Within r²SCAN+DMFT at 600 K with a fixed double counting, paramagnetic, tetragonal Ti2MnC2H in P4/nmm, #129 (double counting: fixed, bands: r2scan, kelvin: 600) is found to have a gap in the paramagnetic DMFT spectral function of 0.0 eV, a maximum persistent local magnetic moment along one axis in the paramagnetic state (DMFT) of 2.43 μ_B and a largest single-axis instantaneous local moment from dynamical mean-field theory of 2.95 μ_B.
Within DFT (r2SCAN), Gd2Mg2O5 in R-3m is found to have a ρ of 6.17 g/cm³, an energy above the convex hull of competing phases of 223 meV per atom and an atomisation energy per atom of 6.02 eV per atom.
Within DFT (r2SCAN), HfMo$_3$O$_6$ in #2 (spin-paired calculation) is found to have an E$_f$ of -2.26 eV per atom.
SbSe$_2$ in #12 was studied in r²SCAN+rVV10, where its V/N equals 29.4 Å3/atom.
Within hybrid DFT (HSE06), NdRu2O5 in Pnma is found to have a V/N of 11.5 Å3/atom.
Within r²SCAN with spin-orbit coupling, self-consistent, WFe$_3$P$_2$ in #31 is found to have a MCA constant K from self-consistent r2SCAN calculations of 3.45 MJ/m³ and an E$_{MCA}$ per magnetic atom (self-consistent r2SCAN+SOC) of 0.748 meV.
Within DFT (r2SCAN), RuO$_3$ in #221 is found to have a magnetic moment per atom of 0.00 μB/atom.
Within DFT (r2SCAN), Co$_2$In$_2$Si$_3$ in #194 is found to have a ρ of 6.77 g/cm³, an energy above the convex hull of competing phases of 574 meV per atom, an atomisation energy per atom of 3.77 eV per atom and a D(E$_F$) of 0.41 per eV per atom.
Within DFT (r2SCAN), CrCo$_7$Ga$_{16}$ in #123 is found to have a modulus of rigidity of 63 GPa and an E-modulus of 160 GPa.
Rh$_3$V$_2$O$_{10}$ in #14 was studied in r²SCAN+rVV10, where its computed band gap E$_g$ equals 0.00 eV.
YSc$_5$Fe$_{10}$Be$_2$ in #44 was studied in DFT (r2SCAN), where its V/N equals 14.6 Å3/atom.
Within DFT (r2SCAN), Ca3AlSb3 in Pnma is found to have a magnetic moment per atom of 0.00 μB/atom.
Within DFT (r2SCAN), a (10$\bar{1}$0) slab of wurtzite LiF is found to have an ionization potential (IP) of 8.21 eV. In the lab, LiF (Fm-3m) shows an ionisation energy of 12 eV (photoemission threshold, Eg + Ea).
Within DFT (r2SCAN), TiW2Ni in P42/mmc is found to have a ρ of 13.50 g/cm³, an energy above the convex hull of competing phases of 251 meV per atom, an atomisation energy per atom of 6.29 eV per atom and a D(E$_F$) of 1.36 per eV per atom.
Within DFT (r2SCAN), YNbCo in #129 is found to have a ρ of 6.77 g/cm³, an energy above the convex hull of competing phases of 58 meV per atom, an atomisation energy per atom of 5.12 eV per atom and a D(E$_F$) of 0.61 per eV per atom.
Within DFT (r2SCAN), Zn$_2$Ru$_2$O$_5$ in #29 is found to have a ρ of 7.01 g/cm³, an energy above the convex hull of competing phases of 83 meV per atom and an atomisation energy per atom of 4.55 eV per atom.